Simulation summary

Q: What does SevenNet-l3i5+D3(BJ) (machine-learned potential) give for Pb2HfTiO6 (No. 44)?
A: The Voigt–Reuss–Hill shear modulus is 45.02 GPa, the isotropic Young's modulus in the Voigt–Reuss–Hill (VRH) scheme is 119.0 GPa, the Poisson's ratio νH in the Hill approximation is 0.322, the polycrystalline longitudinal sound velocity is 4.468 km/s, the polycrystalline transverse sound velocity is 2.289 km/s and the Debye temperature from elastic wave velocities is 314.9 K.

Q: What does SevenNet-0+D3(BJ) (machine-learned potential) give for CaPdO3 (Cmcm)?
A: The Voigt–Reuss–Hill shear modulus is 63.37 GPa, the isotropic Young's modulus in the Voigt–Reuss–Hill (VRH) scheme is 166.3 GPa, the Poisson's ratio νH in the Hill approximation is 0.312, the polycrystalline longitudinal sound velocity is 6.393 km/s, the polycrystalline transverse sound velocity is 3.339 km/s and the Debye temperature from elastic wave velocities is 494.7 K.

Q: What does r2SCAN give for KBaSrO6I (No. 146)?
A: The Voigt–Reuss–Hill shear modulus is 23.21 GPa, the isotropic Young's modulus in the Voigt–Reuss–Hill (VRH) scheme is 59.78 GPa, the elastic stiffness coefficient c11 is 76.27 GPa, the elastic stiffness coefficient c12 is 18.44 GPa and the elastic stiffness coefficient c13 is 35.87 GPa.

Task: estimate the PET-OMat-S (machine-learned potential) result for ScTi2Zn6 (No. 191).
Answer: Voigt–Reuss–Hill shear modulus 53.55 GPa, isotropic Young's modulus in the Voigt–Reuss–Hill (VRH) scheme 134.4 GPa, elastic stiffness coefficient c11 195.3 GPa, elastic stiffness coefficient c12 48.53 GPa, elastic stiffness coefficient c13 57.47 GPa and elastic stiffness coefficient c33 120.2 GPa

Task: estimate the SevenNet-l3i5 (machine-learned potential) result for CuIn3P2S2 (No. 115).
Answer: Voigt–Reuss–Hill shear modulus 29.50 GPa, isotropic Young's modulus in the Voigt–Reuss–Hill (VRH) scheme 76.78 GPa, elastic stiffness coefficient c11 116.5 GPa, elastic stiffness coefficient c12 35.80 GPa, elastic stiffness coefficient c13 49.88 GPa and elastic stiffness coefficient c33 80.26 GPa

Q: What does MACE-MPA-0 (machine-learned potential) give for Ta3MoGe2C2 (P3m1)?
A: The Voigt–Reuss–Hill shear modulus is 98.39 GPa, the isotropic Young's modulus in the Voigt–Reuss–Hill (VRH) scheme is 255.6 GPa, the elastic stiffness coefficient c11 is 341.8 GPa, the elastic stiffness coefficient c12 is 143.5 GPa, the elastic stiffness coefficient c13 is 167.7 GPa and the elastic stiffness coefficient c33 is 270.9 GPa.

Q: What does Stillinger-Weber (force field) give for Cd6S4TeSe (No. 8)?
A: The Voigt–Reuss–Hill shear modulus is 34.90 GPa, the isotropic Young's modulus in the Voigt–Reuss–Hill (VRH) scheme is 86.78 GPa, the highest Γ-point phonon frequency of the simulation cell is 373.8 cm⁻¹, the enthalpy of mixing ΔH_mix from the Cmc21 end members Cd3S2Se and Cd3S2Te is 3.194 meV per atom, the Poisson's ratio νH in the Hill approximation is 0.243 and the polycrystalline longitudinal sound velocity is 4.431 km/s.

Task: estimate the PET-MAD-S 1.6 (machine-learned potential) result for Ga4AlN2As3 (R3m).
Answer: Voigt–Reuss–Hill shear modulus 44.17 GPa, isotropic Young's modulus in the Voigt–Reuss–Hill (VRH) scheme 113.9 GPa, elastic stiffness coefficient c11 139.9 GPa, elastic stiffness coefficient c12 62.86 GPa, elastic stiffness coefficient c13 52.47 GPa and elastic stiffness coefficient c33 202.4 GPa